Simulation summary

| crystal | case | method | remark | Arrhenius activation energy of the reaction from the adsorbed state at 250 °C [eV] | log10 of the first-order pre-exponential factor for reaction of the adsorbed species in s⁻¹ at 250 °C | log10(k/s⁻¹) from the adsorbed state at 250 °C | lg(k_rev/s⁻¹), T = 250 °C | Arrhenius activation energy of the gaseous product's desorption step, 250 °C [eV] | log10 of the pre-exponential factor for product desorption in s⁻¹ at 250 °C |
|---|---|---|---|---|---|---|---|---|---|
| amorphous SiO2 with 4.1 OH/nm² | reaction O-H* + Ru(EtCp)2 → O-Ru(EtCp)* + EtCpH (Ru(EtCp)2 = bis(ethylcyclopentadienyl)ruthenium) at a full inhibitor layer of 2,2,6,6-tetramethyl-3,5-heptanedione (enol) (bound by Hthd + OH* → C11H19O2* + H2O; 1.4 per nm²), less one molecule per cell,, lateral cell area 1.45 nm², under 10 Pa of gas | transition-state theory on r2SCAN+rVV10 | not checked against measurements; one patch of a glass that a learned potential made; the slab has a lower form; with estimated vibrations | 1.51 | 13.2 | -1.3 | 4.5 | 2.07 | 15.6 |